DFT results

Formula & Case & Functional & Remark & Result \\
\hline
Ni-doped stepped Ru(10-15) (one dopant atom on the Ru site 3.9 Å below the surface) & - & rev-vdW-DF2 & this method missed its lab check on pure metals & substitution energy (Ni taken from ferromagnetic solid Ni, Ru returned to solid Ru) 0.36 eV \\
Ta in place of one Si atom 0.5 Å below the Si-terminated tetragonal MoSi2(112) surface & - & r2SCAN+rVV10 on rescaled rev-vdW-DF2 geometries & the same calculation in rev-vdW-DF2 missed its lab check on pure metals & substitution energy (Ta taken from solid Ta, Si returned to solid Si) 1.25 eV; segregation energy (from the like site 4.4 Å deep, negative if this site is favored) -0.43 eV \\
one Sn atom filling a single Si vacancy in the uppermost plane of the Ni/Si-terminated NiSi (111) facet & axes chosen so that b < a < c & r2SCAN+rVV10 on rescaled rev-vdW-DF2 geometries & the same calculation in rev-vdW-DF2 missed its lab check on pure metals & substitution energy (Sn taken from solid α-Sn, Si returned to solid Si) -0.30 eV; segregation energy (from the like site 4.9 Å deep, negative if this site is favored) -1.61 eV \\
Si in place of one Ti atom 1.8 Å below the Si-terminated C54-TiSi2(111) surface & lattice constants ordered a < b < c, silicon displaced from the site upon relaxation & BEEF-vdW on rescaled rev-vdW-DF2 geometries & the same calculation in rev-vdW-DF2 missed its lab check on pure metals; the clean surface is partly reconstructed & substitution energy (Si taken from solid Si, Ti returned to solid Ti) 3.64 eV; segregation energy (from the like site 4.7 Å deep, negative if this site is favored) -0.45 eV \\
S-doped stepped Rh(211) (one dopant atom on the Rh site 2.2 Å below the surface) & sulfur relaxes away from the ideal site & BEEF-vdW on rescaled rev-vdW-DF2 geometries & the same calculation in rev-vdW-DF2 missed its lab check on pure metals; metastable, as the impurity lies over 1 eV lower away from the site & substitution energy (S taken from gaseous H2S minus H2, Rh returned to solid Rh) 0.58 eV \\
Ge substituting for one Mo atom at a depth of 2.1 Å in Mo(110) & - & BEEF-vdW on rescaled rev-vdW-DF2 geometries & the same calculation in rev-vdW-DF2 missed its lab check on pure metals; run without spin, though it may be magnetic & substitution energy (Ge taken from solid Ge, Mo returned to solid Mo) 0.26 eV; segregation energy (from the like site 4.4 Å deep, negative if this site is favored) 0.17 eV \\
Sn in place of one Ir atom 3.8 Å below the Ir(100) surface & - & RPBE on rescaled rev-vdW-DF2 geometries & the same calculation in rev-vdW-DF2 missed its lab check on pure metals; the real surface reconstructs, unlike this one & substitution energy (Sn taken from solid α-Sn, Ir returned to solid Ir) 0.75 eV \\